[HSE] monoclinic HfO2 [P21/c], Sn(Hf)-W(Hf), charge -1, spin 1/2, about C1 symmetry, nucleus: O with 3 Hf at 2.12 to 2.19 Å and 1 Sn at 2.33 Å, 5.57 Å from the atom with the most spin (remark: this charge is never the stable one; may be spin-contaminated): ¹⁷O principal hyperfine coupling constant (smallest in magnitude) = 85.6 MHz, ¹⁷O principal hyperfine coupling constant (middle by magnitude) = 86.0 MHz, ¹⁷O principal hyperfine coupling constant (largest in magnitude) = 118 MHz, core-polarization contribution to the ¹⁷O isotropic hyperfine coupling constant = -7.76 MHz
[HSE] alpha-quartz SiO2, S(O)-V(O), charge -1, spin 1/2, about C1 symmetry, nucleus: O with 2 Si at 1.60 to 1.69 Å, 1.69 Å from the atom with the most spin (remark: a lower, rearranged state exists): ¹⁷O principal hyperfine coupling constant (smallest in magnitude) = -58.0 MHz, ¹⁷O principal hyperfine coupling constant (middle by magnitude) = -59.8 MHz, ¹⁷O principal hyperfine coupling constant (largest in magnitude) = -101 MHz, core-polarization contribution to the ¹⁷O isotropic hyperfine coupling constant = 10.0 MHz
[HSE] beta-Ga2O3 [C2/m], Be on Ga's site next to Ge on Ga's site, charge +1, spin 1/2, on the Ga site with 4 O at a mean 1.84 Å and the Ga site with 4 O at a mean 1.84 Å, about C1 symmetry, nucleus: O with 1 Be at 1.60 Å and 2 Ga at 1.84 to 1.95 Å, 2.65 Å from the atom with the most spin: ¹⁷O principal hyperfine coupling constant (smallest in magnitude) = 0.80 MHz, ¹⁷O principal hyperfine coupling constant (middle by magnitude) = 0.98 MHz, ¹⁷O principal hyperfine coupling constant (largest in magnitude) = -15.2 MHz, core-polarization contribution to the ¹⁷O isotropic hyperfine coupling constant = 4.27 MHz
[HSE] MgO [Fm-3m], Ga(Mg)-Ga(Mg), charge +1, spin 1/2, about C2v symmetry, nucleus: O with 1 Ga at 2.07 Å and 5 Mg at 2.09 to 2.13 Å, 2.07 Å from the atom with the most spin, mean of 2 alike (remark: this charge is never the stable one): ¹⁷O principal hyperfine coupling constant (smallest in magnitude) = -104 MHz, ¹⁷O principal hyperfine coupling constant (middle by magnitude) = -105 MHz, ¹⁷O principal hyperfine coupling constant (largest in magnitude) = -134 MHz, core-polarization contribution to the ¹⁷O isotropic hyperfine coupling constant = 5.81 MHz
[HSE] rutile GeO2 [P42/mnm], Al(Ge)-Al(Ge), charge -1, spin 1/2, about Cs symmetry, nucleus: O with 2 Ge at 1.85 to 1.87 Å and 1 Al at 1.91 Å, 2.67 Å from the atom with the most spin, mean of 2 alike: ¹⁷O principal hyperfine coupling constant (smallest in magnitude) = -0.26 MHz, ¹⁷O principal hyperfine coupling constant (middle by magnitude) = -0.34 MHz, ¹⁷O principal hyperfine coupling constant (largest in magnitude) = -15.0 MHz, core-polarization contribution to the ¹⁷O isotropic hyperfine coupling constant = 3.85 MHz
[HSE] alpha-Al2O3 [R-3c], Zn(Al)-Zr(Al), charge -1, spin 1/2, about C1 symmetry, nucleus: O with 3 Al at 1.81 to 1.94 Å and 1 Zr at 2.10 Å, 2.1 Å from the atom with the most spin: ¹⁷O principal hyperfine coupling constant (smallest in magnitude) = 6.23 MHz, ¹⁷O principal hyperfine coupling constant (middle by magnitude) = 6.67 MHz, ¹⁷O principal hyperfine coupling constant (largest in magnitude) = -10.3 MHz, core-polarization contribution to the ¹⁷O isotropic hyperfine coupling constant = 2.76 MHz
[HSE] HfSiO4 [I41/amd], Al on Si's site next to N on O's site, charge +1, spin 1/2, about C1 symmetry, nucleus: O with 1 Si at 1.63 Å and 2 Hf at 2.16 to 2.29 Å, 2.65 Å from the atom with the most spin (remark: this charge is never the stable one): ¹⁷O principal hyperfine coupling constant (smallest in magnitude) = -1.43 MHz, ¹⁷O principal hyperfine coupling constant (middle by magnitude) = -1.71 MHz, ¹⁷O principal hyperfine coupling constant (largest in magnitude) = -9.23 MHz, core-polarization contribution to the ¹⁷O isotropic hyperfine coupling constant = 1.86 MHz
[HSE] ZrHfO4 [Pc], W(Hf)-H(i), polar orthorhombic phase, Hf and Zr in alternate (001) planes, charge -2, spin 1/2, about C1 symmetry, nucleus: O with 2 Zr at 2.11 to 2.26 Å, 1 Hf at 2.27 Å and 1 W at 2.29 Å, 2.29 Å from the atom with the most spin: ¹⁷O principal hyperfine coupling constant (smallest in magnitude) = -5.08 MHz, ¹⁷O principal hyperfine coupling constant (middle by magnitude) = -5.80 MHz, ¹⁷O principal hyperfine coupling constant (largest in magnitude) = -13.0 MHz, core-polarization contribution to the ¹⁷O isotropic hyperfine coupling constant = 1.02 MHz
[HSE] monoclinic ZrO2, Hf(Zr)-N(O), charge 0, spin 1/2, on the O site with 3 Zr at a mean 2.09 Å, about C1 symmetry, nucleus: O with 3 Zr at 2.05 to 2.15 Å, 2.83 Å from the atom with the most spin (remark: this charge is never the stable one): ¹⁷O principal hyperfine coupling constant (smallest in magnitude) = -1.29 MHz, ¹⁷O principal hyperfine coupling constant (middle by magnitude) = -1.51 MHz, ¹⁷O principal hyperfine coupling constant (largest in magnitude) = -13.5 MHz, core-polarization contribution to the ¹⁷O isotropic hyperfine coupling constant = 3.23 MHz
[HSE] rutile TiO2 [P42/mnm], Tc on Ti's site, charge -2, spin 3/2, about Cs symmetry, nucleus: O with 2 Ti at 1.87 to 2.01 Å and 1 Tc at 1.97 Å, 1.97 Å from the atom with the most spin (remark: this charge is never the stable one): ¹⁷O principal hyperfine coupling constant (smallest in magnitude) = 3.73 MHz, ¹⁷O principal hyperfine coupling constant (middle by magnitude) = 4.41 MHz, ¹⁷O principal hyperfine coupling constant (largest in magnitude) = 5.75 MHz, core-polarization contribution to the ¹⁷O isotropic hyperfine coupling constant = 0.81 MHz
[HSE] cubic Y2O3 [Ia-3], Ge(Y)-O(i), charge +2, spin 1/2, on the Y site with 6 O at a mean 2.28 Å, about C1 symmetry, nucleus: O with 4 Y at 2.23 to 2.34 Å, 2.73 Å from the atom with the most spin: ¹⁷O principal hyperfine coupling constant (smallest in magnitude) = -0.28 MHz, ¹⁷O principal hyperfine coupling constant (middle by magnitude) = -0.35 MHz, ¹⁷O principal hyperfine coupling constant (largest in magnitude) = -32.0 MHz, core-polarization contribution to the ¹⁷O isotropic hyperfine coupling constant = 8.94 MHz
[HSE] rutile SnO2, point defect Cr(Sn), charge 0, spin 1, about D2h symmetry, nucleus: O with 3 Sn at 2.05 to 2.06 Å, 3.63 Å from the atom with the most spin, mean of 4 alike: ¹⁷O principal hyperfine coupling constant (smallest in magnitude) = -0.04 MHz, ¹⁷O principal hyperfine coupling constant (middle by magnitude) = -0.10 MHz, ¹⁷O principal hyperfine coupling constant (largest in magnitude) = -0.58 MHz, core-polarization contribution to the ¹⁷O isotropic hyperfine coupling constant = -0.03 MHz
[HSE] hexagonal La2O3 [P-3m1], vanadium substitutional on lanthanum, charge +1, spin 1/2, about Cs symmetry, nucleus: O with 1 V at 1.83 Å and 3 La at 2.41 Å, 1.83 Å from the atom with the most spin: ¹⁷O principal hyperfine coupling constant (smallest in magnitude) = 8.65 MHz, ¹⁷O principal hyperfine coupling constant (middle by magnitude) = 9.43 MHz, ¹⁷O principal hyperfine coupling constant (largest in magnitude) = -18.2 MHz, core-polarization contribution to the ¹⁷O isotropic hyperfine coupling constant = 3.92 MHz
[HSE] wurtzite ZnO, Ag(Zn)-V(Zn), charge -2, spin 1/2, about Cs symmetry, nucleus: O with 2 Zn at 1.89 Å and 1 Ag at 1.97 Å, 1.97 Å from the atom with the most spin: ¹⁷O principal hyperfine coupling constant (smallest in magnitude) = 14.5 MHz, ¹⁷O principal hyperfine coupling constant (middle by magnitude) = 15.2 MHz, ¹⁷O principal hyperfine coupling constant (largest in magnitude) = -116 MHz, core-polarization contribution to the ¹⁷O isotropic hyperfine coupling constant = 37.2 MHz